When Ru4V3Nb (space group P4/mmm) is calculated with r²SCAN, the energy above the ground-state hull is 21 meV per atom.
We ran r²SCAN on Sm5Si3C (space group P63/mcm) and found that its energy above the ground-state hull is 65 meV per atom.
We ran HSE06 on Cs2LiMnC6N6 (space group C2/m) and found that its theoretical E_g is 2.41 eV.
We ran r2SCAN+SOC on Ti2Co3Si (space group P63/mmc) and found that its Co orbital magnetic moment (spin quantization axis along c) is 0.013 μ_B, its Ti orbital moment for magnetization along the a axis is -0.005 μ_B and its Co orbital moment for magnetization along the a axis is 0.013 μ_B.